1. Mo at the Σ7 symmetric tilt GB with (321) boundary plane and [-111] rotation axis in fcc Ir, solute swapped for an Ir atom 2.0 Å from the plane of the boundary, one per 0.83 nm² of boundary area: r²SCAN (remark: this method missed its lab check) segregation energy relative to a substitutional site in bulk Ir (negative = favorable segregation) -0.01 eV
2. Sn at the coincidence interface of Ir(111) with Si-terminated 3C-SiC(111), one solute atom per 0.77 nm², matched at 4:3 surface cells, rotated by 30°, SiC strained by 1.9% and 1.9%: RPBE (remark: not checked against measurements; an idealized interface, with no sites tried inside the SiC) ΔE_seg for the most stable segregation site, bulk Ir substitutional reference (negative = attractive) -0.70 eV